{"formula": "calcium indium oxide Ca6In2O", "sg": "Fm-3m, cubic", "case": "+1% biaxial strain in the (110) plane", "xc": "DFT (r2SCAN)", "density of states N(E) averaged over approximately EF ± 0.2 eV [states/eV per atom]": 1.001, "energy relative to the unstrained structure [meV/atom]": 1.323, "mean in-plane stress (negative in compression) [GPa]": 0.777}
{"formula": "Mg4Pt2GaSn intermetallic", "sg": "P-6m2, hexagonal", "case": "-0.5% uniaxial strain along [1-100]", "xc": "r2SCAN-L", "density of states N(E) averaged over approximately EF ± 0.2 eV [states/eV per atom]": 0.175}
{"formula": "cadmium strontium iridium oxide CdSr2IrO5", "sg": "Immm, orthorhombic", "xc": "LAK", "density of states N(E) averaged over approximately EF ± 0.2 eV [states/eV per atom]": 0.240}
{"formula": "Ca2Au4GaGe3", "sg": "P-4m2", "case": "at 4 GPa", "xc": "AM05", "remark": "doubtful: the average over energy may be far from the value at the Fermi level itself, and can even change the other way", "density of states N(E) averaged over approximately EF ± 0.2 eV [states/eV per atom]": 0.372}